DFT (r2SCAN) run on TaN (tantalum nitride) [P-6m2], Au_i migration (remark: not checked against measurements) finished: activation energy for migration within the (001) plane = 2.86 eV, E_m (3D), upper bound = 4.77 eV, solution energy at the highest saddle point, relative to bulk Au = 16.94 eV, ΔE (true interstitial − most stable form, on a host atom's site) = 1.99 eV, migration barrier for purely interstitial diffusion, without occupying a host lattice site = 2.09 eV